With PBEsol, we obtain for Sn replacing In in Hg₂In₂Sr (I4/mmm) (substitution level 1/10) an energy of substitution of 0.01 eV. Calculations on Sn replacing Ga in Al₂Ca₂Ga (C2/m) (substitution level 1/6) with PET-MAD-S 1.6 (machine-learned potential) yield an energy of substitution of -0.02 eV. With r2SCAN+rVV10, we obtain for Al replacing Ta in rhombohedral Ba₂BiO₆Ta (substitution level 1/4) an energy of substitution of 3.93 eV. Calculations on Sc replacing Ca in CaO₃Sr₂ (Fddd) (substitution level 1/4) with HSE06 (remark: doubtful: it includes the strain energy of another functional's geometry) yield an energy of substitution of 0.61 eV.